amorphous InGaZnO4, Zn atom (neighbours O at 1.88, 1.99 and 2.05 Å; H at 1.66 Å; nearest metal In at 3.01 Å; 1.66 Å from the defect) at an O vacancy holding one H (charge +1; as H on metal; the missing O was bonded to 3 In and 1 Zn; nearest metals Zn at 1.8 Å, In at 2.1 Å, In at 2.4 Å, In at 2.5 Å and Ga at 3.6 Å) by r2SCAN ΔSCF (remark: not checked against measurements; a learned potential made the glass; without the cell's charged background, about 0.2 eV higher per unit of positive charge) → E$_B$(Zn 2p) − ⟨E$_B$(Zn 2p, defect-free film)⟩ 0.37 eV